crystal, symmetry, system, method, remark, result
Ta3IrN, Cmcm, -, r2SCAN, -, Vzz(Ir) 32.6 ×10²¹ V/m²; EFG asymmetry parameter η at the Ir site 0.42; absolute value of the nuclear quadrupole coupling constant of iridium 643 MHz; highest-frequency Ir NQR line 330 MHz
Fe4CoPtSi2, P-4m2, -, r2SCAN, -, Vzz(Pt) 3.86 ×10²¹ V/m²; EFG asymmetry parameter η at the Pt site 0.00
bixbyite diindium trioxide, Ia-3, substitutional S impurity at the O site, r²SCAN with HSE06 band edges, further charges may be stable, transition level (4+/2+) above Ev 1.09 eV
amorphous Fe79B16Cr5, -, -, r2SCAN, a learned potential made the glass; the density missed its lab check, modulus of elasticity 145.279 GPa
IrSbAs, P21/c, substitutional Te impurity at the As site, HSE06, further charges may be stable, transition level (1+/1-) above Ev 0.80 eV; transition level (1+/1-) below Ec 0.47 eV
La2CoGa, P21/m, -, r2SCAN, -, mean spins by Hirshfeld partitioning (Co) 1.25 μB
Ga2Te2Se, Cc, -, r²SCAN+rVV10 and r²SCAN, -, hole-polaron mass m_pol 0.43 m0
orthorhombic dicalcium germanide, -, Ge monovacancy, HSE06, further charges may be stable, double donor level (2+/1+) above Ev 0.46 eV; double donor level (2+/1+) below Ec 0.28 eV; donor level (1+/0) above Ev 0.69 eV; donor level (1+/0) below Ec 0.05 eV
Y2AgAu, P4/mmm, -, r2SCAN, -, highest-frequency Au NQR line 32.6 MHz
La3Mg3IrIn2, P-62m, -, r2SCAN, -, EFG asymmetry parameter η at the Mg site 0.07
Sm4Mg3Co2, P2/m, -, r2SCAN, -, hull distance 18 meV per atom
Cs3OsF7, P4/mbm, -, r2SCAN, -, Vzz(Os) 46.8 ×10²¹ V/m²; EFG asymmetry parameter η at the Os site 0.11; absolute value of the nuclear quadrupole coupling constant of osmium 974 MHz; highest-frequency Os NQR line 488 MHz